tetragonal AlLaPt (space group No. 129)
functional: MACE-MPA-0 (machine-learned potential)
lowest optical-branch frequency at the BZ center (negative for an imaginary mode): 60.76 cm^-1

CuAgS4O10 (space group P-1)
functional: MACE-MPA-0+D3(BJ) (machine-learned potential)
lowest optical-branch frequency at the BZ center (negative for an imaginary mode): 34.83 cm^-1